Crystal & Case & Theory & Remark & Static permittivity perpendicular to c (at fixed strain) & Static permittivity along c (at fixed strain) \\
\hline
wurtzite GaN with Zn on 8.33% of the cation sites and Zr on 8.33% of the cation sites & (0001) film at +2% biaxial strain, one quasi-random Ga40Zn4Zr4N48 cell & r2SCAN+rVV10 & not checked against measurements & 11.04 & 13.71 \\
Ga-substituted wurtzite ZnO (cation-site fraction 12.5%) with compensating cation vacancies (cation-site fraction 6.25%) & cell and ions relaxed to zero stress, single Zn₃₉Ga₆O₄₈ SQS cell & hybrid DFT (HSE06) & not checked against measurements & 8.05 & 9.29 \\
wurtzite GaN co-doped with Li (8.33% of cation sites) and Ti (16.7% of cation sites) & cell and ions relaxed to zero stress, single Ga₃₆Ti₈Li₄N₄₈ SQS cell & DFT (r2SCAN) & not checked against measurements & 11.11 & 12.56 \\
wurtzite GaN co-doped with Ca (25% of cation sites) and Nb (12.5% of cation sites) & cell and ions relaxed to zero stress, single Ga₃₀Ca₁₂Nb₆N₄₈ SQS cell & DFT-LDA & not checked against measurements & 12.93 & 15.10 \\
wurtzite Zn0.67Mg0.33O with Ga on 8.33% of the cation sites and compensating vacancies on 4.17% of the cation sites & stress-free, one quasi-random Zn26Mg16Ga4O48 cell & DFT (r2SCAN) & not checked against measurements & 7.47 & 9.08 \\
wurtzite AlN with Mg on 25% of the cation sites and Zr on 25% of the cation sites, with the dopants confined to every second basal plane & stress-free, Al24Mg12Zr12N48 cell & DFT (r2SCAN) & - & 10.54 & 12.58 \\
wurtzite Zn0.67Mg0.33O with Ca on 16.7% of the cation sites & stress-free, one quasi-random Zn24Mg16Ca8O48 cell & hybrid DFT (HSE06) & not checked against measurements & 7.06 & 8.57 \\
wurtzite Zn0.67Mg0.33O with La on 4.17% of the cation sites and compensating vacancies on 2.08% of the cation sites & stress-free, one quasi-random Zn29Mg16La2O48 cell & DFT (PBEsol) & not checked against measurements & 8.46 & 10.57 \\
wurtzite ZnO co-doped with Na (8.33% of cation sites) and B (8.33% of cation sites) & cell and ions relaxed to zero stress, single Zn₄₀Na₄B₄O₄₈ SQS cell & DFT-LDA & not checked against measurements & 9.39 & 10.72 \\
wurtzite ZnO with Ge on 2.08% of the cation sites and compensating vacancies on 2.08% of the cation sites & stress-free, one quasi-random Zn46GeO48 cell & hybrid DFT (HSE06) & not checked against measurements & 8.33 & 9.45 \\
Ge-substituted wurtzite Zn₀.₆₇Mg₀.₃₃O (cation-site fraction 4.17%) with compensating cation vacancies (cation-site fraction 4.17%) & cell and ions relaxed to zero stress, single Zn₂₈Mg₁₆Ge₂O₄₈ SQS cell & r2SCAN+rVV10 & not checked against measurements & 7.45 & 8.80 \\
wurtzite AlN co-doped with Be (4.17% of cation sites) and Ti (4.17% of cation sites) & cell and ions relaxed to zero stress, single Al₄₄Be₂Ti₂N₄₈ SQS cell & r2SCAN+rVV10 & - & 8.26 & 9.98 \\